Calculations on P$_{Te}$ in Pd$_5$CrTe [P4/mmm] (1 in 4) with MACE-MPA-0 (machine-learned potential) (remark: not the ground state) yield a substitution energy of -0.3 eV.
Calculations on the (11$\bar{2}$0) surface plane of CaBaS$_2$ [P6$_3$/mmc] (6.2 Å film) with PBEsol yield an electron affinity of 1.9 eV.